DFT results

amorphous 2:2:1 indium-gallium-zinc oxide, O atom (neighbours Ga at 1.85 Å (which has 4 O), Ga at 1.91 Å (5 O), In at 2.27 Å (6 O)), pristine, quenched model 5, 1 eV broadening, energies calibrated against the measured ZnO peak / r2SCAN with half a core hole (remark: not checked against measurements; a learned potential made the glass) / peak cross-section of the O K-edge absorption (1st of 4 peaks): 1.23 Mb / peak cross-section of the O K-edge absorption (2nd of 4 peaks): 1.19 Mb / peak cross-section of the O K-edge absorption (3rd of 4 peaks): 0.72 Mb / peak cross-section of the O K-edge absorption (4th of 4 peaks): 0.45 Mb
alpha-Al2O3 (R-3c), Be on Al's site, charge 0, spin 1/2, about C1 symmetry, nucleus: Al with 6 O at 1.82 to 1.97 Å, 1.87 Å from the atom with the most spin / HSE06 (remark: the isotropic part lacks core polarization) / isotropic ²⁷Al hyperfine coupling a: -25.1 MHz / axial ²⁷Al hyperfine coupling b (A∥ = a + 2b): 1.19 MHz
trigonal Ta2C (P-3m1, trigonal), vacancy-mediated Fe diffusion, substituting for Ta, as a complex with a vacant Ta site / optB86b-vdW on r2SCAN geometries (remark: the same calculation in r2SCAN missed its lab check) / activation energy of diffusion at a fixed vacancy concentration: 2.25 eV
LaCl3(10-10), reaction La* + 3 Cl* + 3 Htfac(g) → La vacancy + La(tfac)3(g) + 3 HCl(g) (tfac = trifluoroacetylacetonate) at a top La atom (originally bonded to 8 Cl), 1.96 nm² cell / r2SCAN+rVV10 (remark: this method missed its lab check on which materials etch) / overall reaction energy per atom removed: 3.92 eV